Calculated properties

Within r²SCAN+rVV10, the band of the bend of SiH bonded to three Si (4 modes per cell) at the reacting site after the step SiH2Cl* → SiH* + HCl(g) (at two bonded surface atoms (Si-SiH2Cl and Si-H)) on Si(110) surface with all other sites capped by H (supercell cross-section 1.3 nm²) (remark: not checked against measurements; this method's intensities are noisy on Si and Ge, and weak ones by twofold or more; the product may have lower forms) is found to have a surface-normal component of the infrared intensity per cell of 1.5 km/mol.

The band of the O-H stretch of hydrogen-bonded OH bonded to Si (one mode per cell) at the reacting site after the step Hf-O-H* + SiH3(NiPr2) → Hf-O-SiH3* + HNiPr2 (earlier: HfCl4 binds at O-H and loses Cl as HCl, then H2O replaces the grafted group's Cl with OH, releasing HCl (three times)) on α-cristobalite SiO2(101) with 4.9 single silanols per nm² (1.6 nm² cell) was studied in r²SCAN+rVV10 (remark: not checked against measurements; the product may have lower forms), where its surface-normal component of the infrared intensity per cell equals 250 km/mol.

The band of the antisymmetric C-H stretch of CH3 bonded to N (the lower in wavenumber of 2 such; 2 modes per cell) at the reacting site after the step N-H* + Hf(NEtMe)4 → N-Hf(NEtMe)3* + HNEtMe on β-Si3N4(0001) surface terminated with 6.0 NH2 and 6.0 NH per nm² (supercell cross-section 1.5 nm²) was studied in PBEsol (remark: not checked against measurements; the product may have lower forms), where its surface-normal component of the infrared intensity per cell equals 25 km/mol.